Calculated properties

| Formula | Symmetry | Method | Total magnetic moment per atom [μ_B/atom] |
|---|---|---|---|
| TiSiO4 | P3121 | r²SCAN+U | 0.0 |
| tetragonal Li2CaN2 | I4/mmm, no. 139 | DFT-r2SCAN | 0.0 |
| monoclinic ordered TiSe0.5S1.5 | Pm, no. 6 | r²SCAN+rVV10 | 0.0 |
| BaAuGa | P213 | DFT-r2SCAN | 0.0 |
| K2LiAlP2 | Ibam | r²SCAN+rVV10 | 0.0 |
| orthorhombic BaPbV2O6 | Pmm2, no. 25 | r²SCAN+U | 0.0 |
| orthorhombic TlCuS2 | Pna2_1, no. 33 | DFT-PBE | 0.0 |
| monoclinic CaFe2SiO6 | Cc, no. 9 | r²SCAN+U | 0.0 |
| triclinic Pb2VO2F5 | P-1, no. 2 | DFT-r2SCAN | 0.0 |
| tetragonal ZrRu2P2 | I4/mmm, no. 139 | DFT-PBE | 0.0 |
| Ti5Nb4Ga | R-3m | DFT-PBE | 0.0 |
| CsNb2O4 | Pmm2 | DFT-r2SCAN | 0.0 |
| Ti6CdPb | Amm2 | DFT-r2SCAN | 0.0 |
| Na2Au3Sn | R-3m | DFT-r2SCAN | 0.0 |
| cubic Pd3O4 | Pm-3n, no. 223 | DFT-PBE | 0.1 |
| monoclinic BaZnB2O5 | C2, no. 5 | DFT-PBE | 0.0 |